Calculated properties

Crystal	Space group	System	observed	Method	Remark	Result
SnHgAg2Te2Se2	C2, no. 5	n-type conduction	-	r²SCAN + SOC	The undoped crystal's own electrons and holes change the coefficient by 10 μV/K or more up to 10¹⁸ per cm³ at 300 K, up to 10¹⁹ at 600 K and up to 10¹⁹ at 900 K, and the second set's often at heavier doping and lower temperature too. Those values hang on the gap, and on giving electrons and holes the same relaxation time. r2SCAN usually makes a gap too narrow. HSE06 gives these bands a gap of 0.32 eV	thermoelectric power at 900 K and a carrier density of 1e+18 cm⁻³ -95 μV K⁻¹; thermoelectric power at 900 K and a carrier density of 1e+19 cm⁻³ -128 μV K⁻¹; thermoelectric power at 900 K and a carrier density of 1e+20 cm⁻³ -142 μV K⁻¹
YB4	P4/mbm, no. 127	-	resistivity 28.5 μΩ cm (single crystal, in the basal plane, 293 K), resistivity 23 μΩ cm (single crystal, along c, 298 K, annealed 1 d at 2073 K)	DFT (r2SCAN)	-	ρ (I ∥ a) at 300 K 24 micro-ohm cm; electrical resistivity along the c axis at 300 K 13 micro-ohm cm